DFT results

IrSi (Pnma), 0.2 at.% Ir-rich
functional: PBEsol + dilute-defect thermodynamics
remark: the same calculation in r2SCAN missed its lab check on diffusion in compounds; the perfect crystal would probably distort at 0 K; a lower path may exist; the crystal distorts easily, so it may depend on the cell; may not be converged with the cell's size
effective activation energy at 300 °C of diffusion by the Si interstitial, formation plus migration (along a): 5.23 eV